Task: estimate the G0W0@ωB97X-D3(BJ)//ωB97X-D3(BJ) result for gaseous CoH(iPr-amd) (name: (N,N'-diisopropylacetamidinato)hydridocobalt) (remark: not checked against measurements).
Answer: binding energy of occupied level 31 (counted from the highest, with levels of like energy grouped) 14.8 eV, binding energy of occupied level 32 (counted from the highest, with levels of like energy grouped) 15.3 eV, binding energy of occupied level 33 (counted from the highest, with levels of like energy grouped) 15.4 eV, binding energy of occupied level 34 (counted from the highest, with levels of like energy grouped) 16.2 eV, binding energy of occupied level 35 (counted from the highest, with levels of like energy grouped) 16.3 eV and binding energy of occupied level 36 (counted from the highest, with levels of like energy grouped) 16.8 eV

Q: What does G0W0@ωB97X-D3(BJ)//ωB97X-D3(BJ) give for gaseous Cu(nacnac)(CNMe) (name: (N,N'-dimethyl-2,4-pentanediiminato)(methyl isocyanide)copper) (remark: not checked against measurements)?
A: The binding energy of occupied level 31 (counted from the highest, with levels of like energy grouped) is 23.5 eV, the binding energy of occupied level 32 (counted from the highest, with levels of like energy grouped) is 25.2 eV, the binding energy of occupied level 33 (counted from the highest, with levels of like energy grouped) is 27.1 eV and the binding energy of occupied level 34 (counted from the highest, with levels of like energy grouped) is 30.1 eV.